First-principles data

At the transition-state theory on r²SCAN+rVV10 (no better than guessing on published processes) level, the initial uptake of (2,4-dimethylpentadienyl)(ethylcyclopentadienyl)ruthenium after the inhibitor trimethoxy(propyl)silane (100 Pa; a layer with a one-molecule gap in each cell wherever it stays) on bare Ru(0001) versus amorphous SiO2 with 4.1 OH per nm² (precursor at 10 Pa) (remark: this method missed its lab check on sticking probabilities; first steps on ideal surfaces, not a film's selectivity; one patch of a glass that a learned potential made; the limits are for a further step that takes 1 s or no time; the slab has a lower form; this approach missed its lab check on selectivity; uptake on SiO2 is rough) shows a lower bound on log10 of the ratio of uptake rates, Ru(0001) to SiO$_2$, at 150 °C of 0.0 and an upper limit of the log10 uptake-rate ratio Ru(0001)/SiO$_2$ at 150 °C of 7.8.